First-principles data

r2SCAN+rVV10 predicts that a Cl atom (bonded to In; one of 3 alike) of intact adsorbed InCl3 on α-SiO₂(0001) (quartz) with 9.7 geminal Si–OH groups per nm² (adsorbed at an areal density of 0.70/nm²) has a d_Cl-In of 2.34 Å and a vertical distance above the highest heavy atom of the adsorbate-free surface of 2.1 Å.